At the transition-state theory on RPBE with r2SCAN+rVV10's prefactor level, a single Hf adatom on the Mo(211) surface (remark: the same calculation in r2SCAN+rVV10 missed its lab check on barriers; the prefactor is assumed, and may be tenfold off) shows an atomic exchange rate per path, adatom with surface atom, at 25 °C of 2.8e-12 s⁻¹, an atomic exchange rate per path, adatom with surface atom, at 100 °C of 1.7e-07 s⁻¹, an atomic exchange rate per path, adatom with surface atom, at 250 °C of 0.049 s⁻¹ and an atomic exchange rate per path, adatom with surface atom, at 400 °C of 51 s⁻¹.